Relaxed structures from a DFT study of these cases, among others:
- the reaction HBr(g) → HBr(surface, split or whole) on initially bare tetragonal SrTiO3(001), SrO-ended, after adsorbing 0.8 HBr per nm²
- the reaction HBr(g) → HBr(surface, split or whole) on initially bare tetragonal SrTiO3(001), SrO-ended, after adsorbing 2.5 HBr per nm²
- the removal of one surface atom as SrBr2(g) on initially bare tetragonal SrTiO3(001), SrO-ended, after adsorbing 2.5 HBr per nm²
- the removal of one surface atom as H2O(g) on initially bare tetragonal SrTiO3(001), SrO-ended, after adsorbing 2.5 HBr per nm²
- the reaction HBr(g) → HBr(surface, split or whole) on initially bare tetragonal SrTiO3(001), SrO-ended, after adsorbing 5.0 HBr per nm²
- the removal of one surface atom as SrBr2(g) on initially bare tetragonal SrTiO3(001), SrO-ended, after adsorbing 5.0 HBr per nm²
- the removal of one surface atom as H2O(g) on initially bare tetragonal SrTiO3(001), SrO-ended, after adsorbing 5.0 HBr per nm²
- the reaction HBr(g) → HBr(surface, split or whole) on initially bare tetragonal SrTiO3(001), SrO-ended, after adsorbing 7.4 HBr per nm²

They can include metastable forms and reference structures, such as a clean host or a free molecule. Learned potentials proposed many of the starting structures, and made any amorphous part.

The starting surface (O56Sr24Ti16), relaxed in r2SCAN+rVV10 with the first 40 atoms held:
96
Lattice="11.0046 0 0 0 11.0046 0 0 0 27" pbc="T T F"
O 5.495 0.001 2
O 10.998 0.001 2
O 2.754 2.752 2
O 8.257 2.752 2
O 5.495 5.503 2
O 10.998 5.503 2
O 2.754 8.255 2
O 8.257 8.255 2
Sr 2.751 0.003 2.193
Sr 8.253 0.003 2.193
Sr 5.499 2.754 2.193
Sr 11.001 2.754 2.193
Sr 2.751 5.505 2.193
Sr 8.253 5.505 2.193
Sr 5.499 8.256 2.193
Sr 11.001 8.256 2.193
Ti 5.501 0.002 3.918
Ti 11.003 0.002 3.918
O 1.31 1.441 3.95
O 6.812 1.441 3.95
Ti 2.749 2.753 3.918
Ti 8.252 2.753 3.918
Ti 5.501 5.505 3.918
Ti 11.003 5.505 3.918
O 1.31 6.943 3.95
O 6.812 6.943 3.95
Ti 2.749 8.256 3.918
Ti 8.252 8.256 3.918
O 4.061 1.313 3.957
O 9.564 1.313 3.957
O 4.188 4.064 3.958
O 9.69 4.064 3.958
O 1.437 4.192 3.951
O 6.939 4.192 3.951
O 4.061 6.816 3.957
O 9.564 6.816 3.957
O 4.188 9.567 3.958
O 9.69 9.567 3.958
O 1.437 9.694 3.951
O 6.939 9.694 3.951
O 0.003 0.001 5.917
Sr 2.75 0 5.917
O 5.504 0.001 5.917
Sr 8.251 0.001 5.919
O 2.745 2.752 5.917
Sr 5.501 2.753 5.917
O 8.247 2.753 5.916
Sr 11.003 2.754 5.918
O 0.003 5.505 5.917
Sr 2.749 5.504 5.918
O 5.506 5.503 5.916
Sr 8.25 5.505 5.918
Sr -0.001 8.255 5.917
O 2.744 8.255 5.917
Sr 5.501 8.255 5.918
O 8.246 8.254 5.917
Ti 5.501 0.002 7.916
Ti 11.003 0.003 7.915
O 1.419 1.331 7.883
O 6.922 1.331 7.881
O 4.17 1.422 7.879
O 9.673 1.422 7.876
Ti 2.749 2.753 7.916
Ti 8.251 2.753 7.915
O 1.328 4.082 7.882
O 6.83 4.082 7.884
O 4.08 4.174 7.878
O 9.582 4.173 7.877
Ti 5.5 5.505 7.916
Ti 11.003 5.505 7.916
O 1.419 6.833 7.883
O 6.922 6.833 7.882
O 4.17 6.925 7.876
O 9.673 6.925 7.878
Ti 2.749 8.255 7.916
Ti 8.251 8.255 7.915
O 1.328 9.584 7.882
O 6.83 9.584 7.883
O 4.08 9.675 7.88
O 9.581 9.676 7.877
Sr 2.748 0.004 9.639
Sr 8.253 0.003 9.639
Sr 5.5 2.752 9.64
Sr 11 2.753 9.638
Sr 2.748 5.505 9.64
Sr 8.251 5.505 9.638
Sr 5.5 8.256 9.639
Sr 11.001 8.255 9.639
O 5.5 0.004 9.834
O 10.999 0 9.833
O 2.752 2.751 9.834
O 8.255 2.75 9.833
O 5.497 5.506 9.834
O 11.001 5.503 9.834
O 2.751 8.253 9.834
O 8.254 8.253 9.834

The surface at one coverage (BrHO56Sr24Ti16), relaxed in r2SCAN+rVV10 with the first 40 atoms held:
98
Lattice="11.0046 0 0 0 11.0046 0 0 0 27" pbc="T T F"
O 5.495 0.001 2
O 10.998 0.001 2
O 2.754 2.752 2
O 8.257 2.752 2
O 5.495 5.503 2
O 10.998 5.503 2
O 2.754 8.255 2
O 8.257 8.255 2
Sr 2.751 0.003 2.193
Sr 8.253 0.003 2.193
Sr 5.499 2.754 2.193
Sr 11.001 2.754 2.193
Sr 2.751 5.505 2.193
Sr 8.253 5.505 2.193
Sr 5.499 8.256 2.193
Sr 11.001 8.256 2.193
Ti 5.501 0.002 3.918
Ti 11.003 0.002 3.918
O 1.31 1.441 3.95
O 6.812 1.441 3.95
Ti 2.749 2.753 3.918
Ti 8.252 2.753 3.918
Ti 5.501 5.505 3.918
Ti 11.003 5.505 3.918
O 1.31 6.943 3.95
O 6.812 6.943 3.95
Ti 2.749 8.256 3.918
Ti 8.252 8.256 3.918
O 4.061 1.313 3.957
O 9.564 1.313 3.957
O 4.188 4.064 3.958
O 9.69 4.064 3.958
O 1.437 4.192 3.951
O 6.939 4.192 3.951
O 4.061 6.816 3.957
O 9.564 6.816 3.957
O 4.188 9.567 3.958
O 9.69 9.567 3.958
O 1.437 9.694 3.951
O 6.939 9.694 3.951
O 5.533 0.022 5.918
O 11 0.01 5.905
Sr 0.054 2.753 5.924
O 2.744 2.755 5.911
Sr 5.447 2.754 5.934
O 5.559 5.446 5.923
Sr 2.751 5.505 5.928
O 10.982 5.471 5.917
Sr 8.258 5.557 5.928
Sr 0.003 8.248 5.92
O 2.723 8.274 5.889
Sr 5.505 8.259 5.922
O 8.238 8.256 5.91
Sr 2.753 10.998 5.919
Sr 8.246 10.95 5.928
O 8.201 2.801 5.974
Ti 8.254 2.746 7.816
O 4.187 6.963 7.764
O 4.058 9.703 7.85
Ti 5.502 0.006 7.942
O 1.442 1.31 7.872
O 4.192 1.444 7.874
O 9.692 1.458 7.863
Ti 2.754 2.751 7.926
O 1.305 4.057 7.887
O 4.064 4.186 7.875
Ti 10.995 5.499 7.942
O 1.44 6.809 7.853
O 6.959 6.796 7.891
O 9.701 6.951 7.859
Ti 2.759 8.241 7.88
Ti 8.248 8.242 7.93
O 1.306 9.564 7.851
O 6.81 9.559 7.892
O 9.558 9.698 7.863
Ti 0.003 10.994 7.906
O 6.964 1.319 7.954
O 9.534 4.186 7.971
Ti 5.497 5.503 7.956
O 6.834 4.031 8.14
Sr 0.023 8.25 9.641
Sr 2.743 10.972 9.639
Sr 0.054 2.709 9.671
Sr 2.744 5.529 9.668
Sr 5.455 8.251 9.662
Sr 8.283 10.944 9.678
O 2.757 2.739 9.833
Sr 5.397 2.741 9.783
O 0.021 5.557 9.831
Sr 8.247 5.58 9.768
O 5.313 5.688 9.781
O 2.76 8.248 9.797
O 8.283 8.244 9.831
O 0.021 10.978 9.809
O 5.451 10.986 9.833
O 8.548 2.456 10.028
H 8.129 2.867 10.808
Br 6.936 4.062 12.248

The surface at one coverage (Br3H3O56Sr24Ti16), relaxed in r2SCAN+rVV10 with the first 40 atoms held:
102
Lattice="11.0046 0 0 0 11.0046 0 0 0 27" pbc="T T F"
O 5.495 0.001 2
O 10.998 0.001 2
O 2.754 2.752 2
O 8.257 2.752 2
O 5.495 5.503 2
O 10.998 5.503 2
O 2.754 8.255 2
O 8.257 8.255 2
Sr 2.751 0.003 2.193
Sr 8.253 0.003 2.193
Sr 5.499 2.754 2.193
Sr 11.001 2.754 2.193
Sr 2.751 5.505 2.193
Sr 8.253 5.505 2.193
Sr 5.499 8.256 2.193
Sr 11.001 8.256 2.193
Ti 5.501 0.002 3.918
Ti 11.003 0.002 3.918
O 1.31 1.441 3.95
O 6.812 1.441 3.95
Ti 2.749 2.753 3.918
Ti 8.252 2.753 3.918
Ti 5.501 5.505 3.918
Ti 11.003 5.505 3.918
O 1.31 6.943 3.95
O 6.812 6.943 3.95
Ti 2.749 8.256 3.918
Ti 8.252 8.256 3.918
O 4.061 1.313 3.957
O 9.564 1.313 3.957
O 4.188 4.064 3.958
O 9.69 4.064 3.958
O 1.437 4.192 3.951
O 6.939 4.192 3.951
O 4.061 6.816 3.957
O 9.564 6.816 3.957
O 4.188 9.567 3.958
O 9.69 9.567 3.958
O 1.437 9.694 3.951
O 6.939 9.694 3.951
Sr 5.558 2.714 5.946
O 8.207 2.801 5.902
O 0.05 5.448 5.914
O 5.536 5.41 5.946
Sr 8.293 5.512 5.946
Sr 0.003 8.223 5.945
O 2.689 8.292 5.902
Sr 5.509 8.306 5.929
O 8.221 8.272 5.892
O 0.089 10.965 5.947
Sr 2.787 10.965 5.942
O 5.506 10.998 5.887
Sr 8.21 10.995 5.94
O 2.69 2.796 5.981
Sr 10.959 2.817 5.951
Sr 2.702 5.554 5.952
O 4.222 6.944 7.74
Ti 10.999 0.026 7.806
O 6.936 1.307 7.835
O 9.717 1.432 7.753
O 4.202 1.459 7.816
Ti 5.47 5.506 7.805
O 9.686 6.958 7.759
O 4.053 9.709 7.844
Ti 5.487 0.005 7.912
Ti 2.754 2.744 7.853
Ti 8.249 2.751 7.947
O 9.555 4.192 7.886
O 1.446 6.801 7.889
O 6.932 6.787 7.904
Ti 8.257 8.242 7.919
O 6.81 9.566 7.856
O 9.575 9.712 7.887
O 1.461 1.291 7.984
O 4.034 4.207 7.977
Ti 10.982 5.516 7.978
Ti 2.74 8.246 7.953
O 1.322 4.027 8.115
O 6.78 4.077 8.067
O 1.283 9.578 8.075
Sr 5.499 8.292 9.673
Sr 8.197 10.989 9.682
Sr 5.587 2.634 9.815
O 8.351 2.563 9.763
Sr 10.873 2.797 9.84
Sr 8.26 5.533 9.778
Sr 2.688 5.596 9.837
O 10.818 5.68 9.793
O 2.944 8.14 9.762
O 8.275 8.235 9.796
Sr 10.932 8.221 9.789
Sr 2.828 10.911 9.802
O 5.506 10.998 9.803
O 10.698 0.246 9.946
O 5.253 5.803 9.942
O 3.068 2.441 9.967
H 5.616 5.373 10.745
H 0.115 10.875 10.749
H 2.643 2.844 10.755
Br 1.5 3.971 12.192
Br 6.784 4.269 12.194
Br 1.221 9.698 12.19

The surface at one coverage (Br6H6O56Sr24Ti16), relaxed in r2SCAN+rVV10 with the first 40 atoms held:
108
Lattice="11.0046 0 0 0 11.0046 0 0 0 27" pbc="T T F"
O 5.495 0.001 2
O 10.998 0.001 2
O 2.754 2.752 2
O 8.257 2.752 2
O 5.495 5.503 2
O 10.998 5.503 2
O 2.754 8.255 2
O 8.257 8.255 2
Sr 2.751 0.003 2.193
Sr 8.253 0.003 2.193
Sr 5.499 2.754 2.193
Sr 11.001 2.754 2.193
Sr 2.751 5.505 2.193
Sr 8.253 5.505 2.193
Sr 5.499 8.256 2.193
Sr 11.001 8.256 2.193
Ti 5.501 0.002 3.918
Ti 11.003 0.002 3.918
O 1.31 1.441 3.95
O 6.812 1.441 3.95
Ti 2.749 2.753 3.918
Ti 8.252 2.753 3.918
Ti 5.501 5.505 3.918
Ti 11.003 5.505 3.918
O 1.31 6.943 3.95
O 6.812 6.943 3.95
Ti 2.749 8.256 3.918
Ti 8.252 8.256 3.918
O 4.061 1.313 3.957
O 9.564 1.313 3.957
O 4.188 4.064 3.958
O 9.69 4.064 3.958
O 1.437 4.192 3.951
O 6.939 4.192 3.951
O 4.061 6.816 3.957
O 9.564 6.816 3.957
O 4.188 9.567 3.958
O 9.69 9.567 3.958
O 1.437 9.694 3.951
O 6.939 9.694 3.951
Sr 2.756 0.008 5.934
O 10.998 0.01 5.933
O 8.273 2.745 5.909
O 2.707 2.757 5.913
O 0.007 5.495 5.932
O 5.496 5.53 5.908
O 2.752 8.246 5.934
O 8.238 8.259 5.932
O 5.51 10.969 5.913
Sr 8.251 0.07 5.952
Sr 5.574 2.825 5.992
Sr 10.938 2.755 6.002
Sr 8.188 5.44 5.964
Sr 2.818 5.502 5.951
Sr 5.503 8.191 6.002
Sr 11.003 8.255 5.99
Ti 0.013 0.037 7.839
O 4.147 1.399 7.811
O 6.88 1.357 7.846
Ti 2.735 2.763 7.797
O 4.104 4.133 7.84
Ti 0.002 5.478 7.812
Ti 2.788 8.266 7.839
Ti 8.223 8.26 7.812
Ti 5.51 10.993 7.797
O 1.437 1.309 7.859
O 9.607 1.327 7.909
O 1.389 4.144 7.885
O 6.862 4.116 7.878
O 9.579 4.181 7.876
O 6.929 6.831 7.881
O 1.367 6.875 7.904
O 4.074 6.861 7.909
O 9.651 6.903 7.877
O 1.334 9.594 7.87
O 6.891 9.645 7.885
O 9.621 9.625 7.899
O 4.056 9.695 7.854
Ti 8.295 2.754 8.047
Ti 5.506 5.542 8.047
Sr 2.769 0.022 9.68
Sr 5.493 2.743 9.699
Sr 2.683 5.479 9.679
Sr 8.304 5.555 9.652
Sr 8.226 10.936 9.678
Sr 11.003 8.254 9.799
O 5.458 0.23 9.853
O 2.981 2.714 9.852
O 8.086 2.732 9.903
O 5.475 5.335 9.902
O 10.968 5.684 9.9
O 8.434 8.222 9.9
O 2.559 8.37 9.905
O 0.108 10.815 9.905
H 2.203 2.75 10.441
H 5.497 10.456 10.441
H -0.001 0.58 10.49
H 0.019 4.916 10.496
H 3.329 8.258 10.489
H 7.666 8.274 10.495
Br 0.426 2.753 11.646
Br 5.5 8.672 11.636
Sr 8.586 2.664 12.312
Sr 5.412 5.831 12.313
Br 2.51 6.023 12.611
Br 8.768 10.765 12.611
Br 8.433 5.684 12.692
Br 5.584 2.831 12.774

The surface at one coverage (Br9H9O56Sr24Ti16), relaxed in r2SCAN+rVV10 with the first 40 atoms held:
114
Lattice="11.0046 0 0 0 11.0046 0 0 0 27" pbc="T T F"
O 5.495 0.001 2
O 10.998 0.001 2
O 2.754 2.752 2
O 8.257 2.752 2
O 5.495 5.503 2
O 10.998 5.503 2
O 2.754 8.255 2
O 8.257 8.255 2
Sr 2.751 0.003 2.193
Sr 8.253 0.003 2.193
Sr 5.499 2.754 2.193
Sr 11.001 2.754 2.193
Sr 2.751 5.505 2.193
Sr 8.253 5.505 2.193
Sr 5.499 8.256 2.193
Sr 11.001 8.256 2.193
Ti 5.501 0.002 3.918
Ti 11.003 0.002 3.918
O 1.31 1.441 3.95
O 6.812 1.441 3.95
Ti 2.749 2.753 3.918
Ti 8.252 2.753 3.918
Ti 5.501 5.505 3.918
Ti 11.003 5.505 3.918
O 1.31 6.943 3.95
O 6.812 6.943 3.95
Ti 2.749 8.256 3.918
Ti 8.252 8.256 3.918
O 4.061 1.313 3.957
O 9.564 1.313 3.957
O 4.188 4.064 3.958
O 9.69 4.064 3.958
O 1.437 4.192 3.951
O 6.939 4.192 3.951
O 4.061 6.816 3.957
O 9.564 6.816 3.957
O 4.188 9.567 3.958
O 9.69 9.567 3.958
O 1.437 9.694 3.951
O 6.939 9.694 3.951
O 0.03 0.025 5.913
O 5.501 0.009 5.927
O 2.69 2.744 5.932
O 8.221 2.735 5.91
O 0.06 5.527 5.93
O 5.5 5.522 5.918
O 2.697 8.229 5.944
O 8.228 8.241 5.921
Sr 2.764 0.002 5.971
Sr 0.025 2.718 5.997
Sr 5.523 2.754 6.001
Sr 2.811 5.504 5.969
Sr 8.232 5.512 5.983
Sr 5.528 8.25 6.022
Sr 0.007 8.289 5.991
Sr 8.264 10.987 5.964
O 9.622 4.134 7.74
Ti 0.025 0.034 7.837
O 9.57 1.335 7.794
O 4.108 1.385 7.85
Ti 2.778 2.774 7.846
Ti 8.342 2.784 7.827
O 4.111 4.118 7.825
O 6.84 4.09 7.827
Ti 0 5.473 7.756
O 4.055 6.856 7.848
O 6.87 6.885 7.838
O 9.665 6.897 7.842
O 9.615 9.621 7.806
Ti 5.557 10.989 7.839
O 1.399 1.325 7.931
O 6.857 1.391 7.93
O 1.387 4.167 7.912
Ti 5.616 5.524 7.873
Ti 2.821 8.25 7.862
Ti 8.276 8.204 7.88
O 1.333 9.613 7.877
O 4.059 9.671 7.864
O 6.881 9.679 7.852
O 1.319 6.848 8.046
Sr 2.798 0.032 9.712
Sr 2.826 5.486 9.715
Sr 8.256 11.002 9.709
O 5.32 5.313 9.818
Sr 10.98 8.306 9.77
O 10.833 10.803 9.84
O 5.426 0.214 9.917
O 8.277 2.727 9.906
O 3.019 2.788 9.897
Sr 5.603 2.81 9.878
O 2.556 8.342 9.934
O 8.473 8.474 9.852
H 8.399 3.671 10.088
H 5.712 6.018 10.356
H 7.823 8.067 10.443
H 3.371 8.278 10.467
H 5.516 10.429 10.479
H 0.109 0.397 10.558
H 2.359 2.701 10.603
Br 10.779 5.336 10.792
Br 5.478 8.256 11.345
Br 1.297 1.199 12.242
O 0.093 8.838 12.437
Sr 9.567 2.818 12.465
H 0.532 9.698 12.571
Br 8.436 0.1 12.683
Br 6.717 3.91 12.656
Br 3.085 5.059 12.69
H 10.167 9.004 12.698
Sr 0.674 6.624 13.839
Sr 5.58 6.564 13.762
Br 8.594 7.245 13.776
Br 10.737 4.03 14.86
Br 3.154 7.928 14.991

The surface at one coverage (Br9H9O56Sr24Ti16), relaxed in r2SCAN+rVV10 with the first 40 atoms held:
114
Lattice="11.0046 0 0 0 11.0046 0 0 0 27" pbc="T T F"
O 5.495 0.001 2
O 10.998 0.001 2
O 2.754 2.752 2
O 8.257 2.752 2
O 5.495 5.503 2
O 10.998 5.503 2
O 2.754 8.255 2
O 8.257 8.255 2
Sr 2.751 0.003 2.193
Sr 8.253 0.003 2.193
Sr 5.499 2.754 2.193
Sr 11.001 2.754 2.193
Sr 2.751 5.505 2.193
Sr 8.253 5.505 2.193
Sr 5.499 8.256 2.193
Sr 11.001 8.256 2.193
Ti 5.501 0.002 3.918
Ti 11.003 0.002 3.918
O 1.31 1.441 3.95
O 6.812 1.441 3.95
Ti 2.749 2.753 3.918
Ti 8.252 2.753 3.918
Ti 5.501 5.505 3.918
Ti 11.003 5.505 3.918
O 1.31 6.943 3.95
O 6.812 6.943 3.95
Ti 2.749 8.256 3.918
Ti 8.252 8.256 3.918
O 4.061 1.313 3.957
O 9.564 1.313 3.957
O 4.188 4.064 3.958
O 9.69 4.064 3.958
O 1.437 4.192 3.951
O 6.939 4.192 3.951
O 4.061 6.816 3.957
O 9.564 6.816 3.957
O 4.188 9.567 3.958
O 9.69 9.567 3.958
O 1.437 9.694 3.951
O 6.939 9.694 3.951
O 10.976 0.051 5.931
O 2.73 2.734 5.913
O 8.237 2.688 5.921
O 5.509 5.508 5.919
O 10.999 5.492 5.91
O 8.235 8.244 5.921
O 2.739 8.282 5.926
O 5.519 0.043 5.953
Sr 0.037 2.747 5.962
Sr 5.482 2.759 5.967
Sr 2.769 5.519 5.994
Sr 8.258 5.537 5.994
Sr 5.511 8.239 6.002
Sr 0.024 8.251 5.977
Sr 2.767 10.982 6.02
Sr 8.276 10.957 5.981
Ti 8.27 2.781 7.743
Ti 2.791 2.716 7.811
O 4.088 4.13 7.849
O 6.821 4.075 7.798
O 9.636 4.096 7.805
Ti 0.004 5.509 7.822
O 1.367 6.859 7.846
O 4.093 6.859 7.799
O 9.674 6.924 7.827
O 1.31 9.608 7.841
O 6.902 9.683 7.825
O 9.605 9.658 7.847
O 1.324 1.415 7.869
O 4.152 1.426 7.85
O 1.366 4.128 7.875
Ti 5.569 5.526 7.877
O 6.878 6.875 7.853
Ti 8.244 8.195 7.872
Ti 2.851 8.256 7.885
O 4.115 9.65 7.861
Ti 0.068 10.966 7.851
Ti 5.52 10.95 7.87
O 6.887 1.403 8.04
O 9.573 1.415 8.002
Sr 0.142 2.75 9.725
Sr 5.371 2.748 9.742
Sr 10.998 8.245 9.749
Sr 8.245 10.931 9.714
O 5.292 5.269 9.843
Sr 2.772 5.528 9.821
O 8.453 8.446 9.842
O 2.755 2.895 9.911
O 0.154 5.439 9.871
O 2.529 8.034 9.854
O 10.806 10.987 9.9
O 5.574 0.12 9.991
H 4.678 10.778 10.15
H 5.765 5.873 10.435
H 7.802 8.004 10.409
H 2.911 8.722 10.42
H 2.74 2.1 10.473
H 0.563 10.97 10.504
Br 8.264 3.181 10.618
H 10.479 5.525 10.552
Br 2.626 10.868 11.533
Br 5.956 7.754 11.918
O 2.327 5.459 12.318
H 1.662 6.096 12.625
H 1.993 4.612 12.659
Br 10.516 7.343 12.655
Br 0.291 2.833 12.822
Sr 5.306 10.621 12.755
Br 8.421 10.82 12.835
Br 5.44 2.613 12.939
Sr 8.439 2.812 13.607
Sr 7.976 7.865 14.125
Br 8.016 5.161 15.304
Br 5.979 9.607 15.473

The surface at one coverage (Br9H9O56Sr24Ti16), relaxed in r2SCAN+rVV10 with the first 40 atoms held:
114
Lattice="11.0046 0 0 0 11.0046 0 0 0 27" pbc="T T F"
O 5.495 0.001 2
O 10.998 0.001 2
O 2.754 2.752 2
O 8.257 2.752 2
O 5.495 5.503 2
O 10.998 5.503 2
O 2.754 8.255 2
O 8.257 8.255 2
Sr 2.751 0.003 2.193
Sr 8.253 0.003 2.193
Sr 5.499 2.754 2.193
Sr 11.001 2.754 2.193
Sr 2.751 5.505 2.193
Sr 8.253 5.505 2.193
Sr 5.499 8.256 2.193
Sr 11.001 8.256 2.193
Ti 5.501 0.002 3.918
Ti 11.003 0.002 3.918
O 1.31 1.441 3.95
O 6.812 1.441 3.95
Ti 2.749 2.753 3.918
Ti 8.252 2.753 3.918
Ti 5.501 5.505 3.918
Ti 11.003 5.505 3.918
O 1.31 6.943 3.95
O 6.812 6.943 3.95
Ti 2.749 8.256 3.918
Ti 8.252 8.256 3.918
O 4.061 1.313 3.957
O 9.564 1.313 3.957
O 4.188 4.064 3.958
O 9.69 4.064 3.958
O 1.437 4.192 3.951
O 6.939 4.192 3.951
O 4.061 6.816 3.957
O 9.564 6.816 3.957
O 4.188 9.567 3.958
O 9.69 9.567 3.958
O 1.437 9.694 3.951
O 6.939 9.694 3.951
O 5.5 0 5.925
Sr 8.207 0.038 5.94
O 2.781 2.755 5.91
O 8.254 2.756 5.913
O 5.526 5.479 5.917
Sr 8.253 5.489 5.948
O 10.98 5.496 5.917
O 2.742 8.258 5.926
O 8.334 8.277 5.944
O 10.95 10.913 5.943
Sr 2.777 0.012 5.98
Sr 5.487 2.752 5.987
Sr 10.996 2.813 5.964
Sr 2.725 5.54 5.97
Sr 0.013 8.274 5.984
Sr 5.442 8.277 5.969
O 1.304 1.46 7.733
Ti 0.086 0.118 7.847
O 9.563 1.229 7.848
O 6.872 1.388 7.827
Ti 8.199 2.782 7.83
O 4.147 4.114 7.833
O 1.429 4.158 7.84
Ti 5.419 5.484 7.83
Ti 0 5.588 7.848
O 4.104 6.813 7.84
O 1.344 6.878 7.835
O 6.806 6.938 7.838
Ti 8.139 8.207 7.828
O 4.249 9.522 7.832
O 7.03 9.686 7.828
Ti 5.436 0.094 7.896
O 4.088 1.33 7.852
Ti 2.767 2.786 7.855
O 9.703 3.998 7.886
O 6.977 4.204 7.872
O 9.524 6.737 7.888
Ti 2.713 8.367 7.897
O 1.449 9.685 7.87
O 9.802 9.42 8.144
H 10.331 8.933 8.802
Sr 8.237 5.492 9.749
Sr 0.003 2.789 9.807
O 2.525 2.91 9.824
Sr 2.732 5.489 9.818
O 5.759 10.765 9.846
Sr 8.289 10.983 9.757
O 10.906 0.27 9.879
O 8.399 2.713 9.9
O 11.002 5.311 9.886
O 5.503 5.695 9.874
O 2.952 8.022 9.854
O 7.977 8.178 9.907
Sr 5.43 8.279 9.854
H 3.02 2.239 10.317
H 7.516 2.689 10.316
H 0.669 10.819 10.255
H 5.275 0.357 10.438
H 2.306 8.466 10.425
H 5.507 4.945 10.494
H 10.999 6.078 10.488
H 8.729 8.197 10.526
Br 10.94 8.245 11.313
Br 5.554 2.719 11.447
Br 2.795 0.093 11.669
Br 8.012 5.696 12.701
Br 2.88 5.312 12.788
Br 8.18 10.893 12.841
Br 10.881 2.67 12.883
Sr 0.201 10.618 13.158
Sr 7.788 2.878 13.497
Sr 3.236 2.478 13.676
Br 5.636 2.565 15.428
Br 1.744 0.538 15.453

The surface at one coverage (Br12H12O56Sr24Ti16), relaxed in r2SCAN+rVV10 with the first 40 atoms held:
120
Lattice="11.0046 0 0 0 11.0046 0 0 0 27" pbc="T T F"
O 5.495 0.001 2
O 10.998 0.001 2
O 2.754 2.752 2
O 8.257 2.752 2
O 5.495 5.503 2
O 10.998 5.503 2
O 2.754 8.255 2
O 8.257 8.255 2
Sr 2.751 0.003 2.193
Sr 8.253 0.003 2.193
Sr 5.499 2.754 2.193
Sr 11.001 2.754 2.193
Sr 2.751 5.505 2.193
Sr 8.253 5.505 2.193
Sr 5.499 8.256 2.193
Sr 11.001 8.256 2.193
Ti 5.501 0.002 3.918
Ti 11.003 0.002 3.918
O 1.31 1.441 3.95
O 6.812 1.441 3.95
Ti 2.749 2.753 3.918
Ti 8.252 2.753 3.918
Ti 5.501 5.505 3.918
Ti 11.003 5.505 3.918
O 1.31 6.943 3.95
O 6.812 6.943 3.95
Ti 2.749 8.256 3.918
Ti 8.252 8.256 3.918
O 4.061 1.313 3.957
O 9.564 1.313 3.957
O 4.188 4.064 3.958
O 9.69 4.064 3.958
O 1.437 4.192 3.951
O 6.939 4.192 3.951
O 4.061 6.816 3.957
O 9.564 6.816 3.957
O 4.188 9.567 3.958
O 9.69 9.567 3.958
O 1.437 9.694 3.951
O 6.939 9.694 3.951
O 5.444 0.047 5.934
O 2.753 2.724 5.908
O 8.229 2.76 5.925
O 5.553 5.445 5.925
O 10.948 5.55 5.928
O 8.255 8.248 5.919
O 2.73 8.269 5.923
O 0.041 10.953 5.94
Sr 2.757 0.007 5.99
Sr 8.27 0.003 6.01
Sr 0.006 2.757 6.001
Sr 5.514 2.753 5.985
Sr 2.756 5.509 6
Sr 8.268 5.522 5.984
Sr 0.001 8.26 5.994
Sr 5.515 8.272 6.004
O 1.342 4.128 7.735
O 1.42 1.323 7.837
O 6.845 1.413 7.845
O 9.645 1.361 7.783
Ti 2.772 2.781 7.756
Ti 8.288 2.758 7.771
O 4.144 4.068 7.805
O 9.561 4.149 7.83
O 6.918 6.827 7.825
O 1.339 6.905 7.843
O 4.137 6.858 7.756
Ti 2.781 8.261 7.768
Ti 8.265 8.297 7.784
O 6.844 9.64 7.751
O 9.644 9.581 7.84
Ti 10.972 0.094 7.909
Ti 0.093 5.452 7.895
Ti 5.465 5.594 7.875
O 4.061 9.652 7.857
Ti 5.593 10.966 7.899
O 4.068 1.419 7.992
O 6.912 4.062 8.032
O 9.569 6.93 7.98
O 1.412 9.555 8.01
Sr 8.242 5.522 9.714
Sr 10.987 8.243 9.732
Sr 5.508 2.766 9.753
Sr 2.773 10.99 9.761
O 5.335 0.192 9.876
O 5.593 5.36 9.869
O 10.794 5.652 9.859
O 0.196 10.81 9.892
H 4.916 5.903 10.296
H 5.942 10.691 10.435
H 10.692 0.385 10.475
Br 2.501 3.036 10.481
H 0.256 5.051 10.458
Br 7.985 8.5 10.571
Br 8.487 2.562 10.695
Br 2.973 7.965 10.671
H 6.605 6.269 11.994
O 7.377 5.732 12.242
O 0.408 4.413 12.588
H 6.975 4.896 12.564
H 5.533 0.14 12.677
O 6.482 10.904 12.669
H 0.355 5.356 12.829
Br 10.833 7.615 12.813
H 10.59 4.033 12.939
H 6.466 9.966 12.932
Br 3.304 0.122 12.959
Br 5.477 3.183 13.025
Br 10.974 1.223 13.285
Sr 2.369 3.08 13.46
Sr 8.056 1.496 13.695
Br 5.513 7.94 13.794
Sr 2.564 8.284 13.823
Sr 8.283 7.098 14.228
H 0.921 10.597 14.701
Br 8.868 4.228 14.89
Br 2.535 5.568 15.09
O 1.083 9.777 15.207
Br 8.632 9.892 15.333
H 0.185 9.548 15.496
